Computed values

Task: estimate the HISS result for the N_O defect in ferroelectric orthorhombic hafnium(IV) oxide (at the O site with 4 Hf neighbors (average distance 2.18 Å), spin moment 0 μB in the +5 charge state and 1 μB in the +4 charge state, with the +4 charge state in a metastable structure) (remark: it has rearranged away from the named sites; one charge is never the lowest (negative U); an unsure charge correction; a lower structure may be missing; this method missed its lab check).
Answer: (5+/4+) CTL above the VBM 4.50 eV and (5+/4+) CTL below the CBM 2.47 eV